Simulation summary

Calculations on InO<sub>3</sub>Sc [R3c, #161] with revTPSS yield an electron effective mass m* of 0.37 mₑ.
Calculations on Bi<sub>2</sub>MoO<sub>8</sub>Ti [C2, #5] with RPBE (remark: doubtful) yield an electron effective mass m* of 1.56 mₑ.
With vdW-DF-cx, we obtain for BaCaTi2O6 [Fm-3m] (+1.5% biaxial strain in the (111) plane, other dimensions held) (remark: doubtful: the result may have an error that comes from the set-up or the analysis) an electron effective mass m* of 0.59 mₑ.
Calculations on ordered CuIn<sub>0.5</sub>Al<sub>0.5</sub>O<sub>2</sub> [P-3m1, #164] with DFT-r2SCAN yield an electron effective mass m* of 0.55 mₑ.
With PBE+D3(BJ), we obtain for ordered Cd<sub>0.5</sub>Zn<sub>0.5</sub>Te [P3m1, #156] (under biaxial strain of +0.8% in the (0001) plane) an electron effective mass m* of 0.08 mₑ.
Calculations on ordered Al<sub>0.5</sub>Ga<sub>0.5</sub>P<sub>0.75</sub>As<sub>0.25</sub> [Pm, #6] (+0.8% [100] uniaxial strain) with DFT (LDA) yield an electron effective mass m* of 0.25 mₑ.
Calculations on PbMg2SeTe2 [Imm2] (+1% uniaxial strain along [010]) with DFT-r2SCAN yield an electron effective mass m* of 0.56 mₑ.
With PBE+D3(BJ), we obtain for Sb2Te3 [Pnma] (+3% biaxial strain in the (100) plane, other dimensions held) (remark: doubtful) an electron effective mass m* of 0.22 mₑ.
Calculations on ordered ZnS<sub>0.25</sub>Se<sub>0.375</sub>Te<sub>0.375</sub> [Pm, #6] (under biaxial strain of -4.5% in the (001) plane) with DFT-PBE (remark: doubtful: the gap is so narrow that the bands may be inverted) yield an electron effective mass m* of 0.09 mₑ.
With DFT-PBEsol, we obtain for Sr2HfPbO6 [I4/m] an electron effective mass m* of 0.40 mₑ.
Calculations on Sc4N3F3 [C2] with DFT (LDA) yield an electron effective mass m* of 1.88 mₑ.
Calculations on NbBiO5 [Cc] with DFT-PBE yield an electron effective mass m* of 0.72 mₑ.
Calculations on Cl<sub>5</sub>INa<sub>6</sub> [Cmmm, #65] (under biaxial strain of +1.5% in the (001) plane) with DFT (LDA) yield an electron effective mass m* of 0.36 mₑ.
With DFT-PBEsol, we obtain for BiCoTi [F-43m, #216] an electron effective mass m* of 2.05 mₑ.
With DFT-PBE, we obtain for CdO<sub>8</sub>Sc<sub>2</sub>Si<sub>2</sub> [P-3c1, #165] an electron effective mass m* of 0.80 mₑ.
With GFN1-xTB (tight binding), we obtain for willemite-II silicon nitride (under biaxial strain of +1% in the (001) plane) an electron effective mass m* of 0.75 mₑ. Experiment gives Si3N4 (amorphous) an electron mass of 0.5 m_e (film, approximate value).
Calculations on Au6CdZrSe6 [R3] (at 2 GPa) with DFT-PBEsol yield an electron effective mass m* of 0.13 mₑ.
Calculations on aluminium vanadate (AlVO<sub>4</sub>) [P6<sub>3</sub>mc, #186] with DFT-PBEsol yield an electron effective mass m* of 2.86 mₑ.
With DFT-PBEsol, we obtain for Sn3GeSi2N8 [Pm] (+0.75% biaxial strain in the (100) plane) an electron effective mass m* of 0.24 mₑ.
Calculations on ScLuAl2O6 [P4/mmm] with DFT-PBE yield an electron effective mass m* of 0.70 mₑ.
Calculations on Cl<sub>12</sub>Cs<sub>4</sub>GeTi [R-3m, #166] with r²SCAN+D3(BJ) (remark: doubtful) yield an electron effective mass m* of 3.61 mₑ.
Calculations on Mg<sub>2</sub>O<sub>3</sub>Zn [P-3m1, #164] (under biaxial strain of +1% in the (0001) plane) with DFT-PBEsol yield an electron effective mass m* of 0.32 mₑ.
Calculations on BaF<sub>6</sub>Te [Fdd2, #43] (+1% [010] uniaxial strain) with optB88-vdW yield an electron effective mass m* of 3.83 mₑ.
With DFT-PBEsol, we obtain for ordered Li<sub>6</sub>W<sub>0.5</sub>Mo<sub>0.5</sub>N<sub>4</sub> [P-4m2, #115] an electron effective mass m* of 2.71 mₑ.
Calculations on AlAs<sub>4</sub>BGa<sub>2</sub> [Pm, #6] (+0.75% [100] uniaxial strain) with revPBE+D3(BJ) yield an electron effective mass m* of 0.20 mₑ.
With r²SCAN+rVV10, we obtain for lead tellurite (PbTeO<sub>3</sub>) [P2<sub>1</sub>/m, #11] (-2% [010] uniaxial strain) an electron effective mass m* of 1.66 mₑ.
With SCAN, we obtain for defect chalcopyrite zinc thiogallate (under biaxial strain of -2% in the (001) plane) an electron effective mass m* of 0.25 mₑ.
Calculations on InGaN2 [Cm] (-0.5% uniaxial strain along [010]) with GLLB-SC yield an electron effective mass m* of 0.10 mₑ.
With DFT-PBEsol, we obtain for Cu<sub>2</sub>InO<sub>4</sub>Sc [C2/m, #12] (+1% [001] uniaxial strain) an electron effective mass m* of 0.51 mₑ.
With DFT-PBE, we obtain for ordered Pb<sub>2</sub>ZnSe<sub>0.5</sub>Te<sub>2.5</sub> [Pm, #6] (under biaxial strain of -0.8% in the (010) plane) (remark: doubtful) an electron effective mass m* of 0.39 mₑ.
With DFT-PBE, we obtain for ordered Ga<sub>0.5</sub>Al<sub>0.5</sub>P<sub>0.5</sub>Sb<sub>0.5</sub> [I2<sub>1</sub>2<sub>1</sub>2<sub>1</sub>, #24] (sheared by +3.6% between the [100] and [001] axes) an electron effective mass m* of 0.09 mₑ.
With DFT-PBEsol, we obtain for ordered Sc<sub>0.75</sub>In<sub>0.25</sub>N [R-3m, #166] an electron effective mass m* of 0.42 mₑ.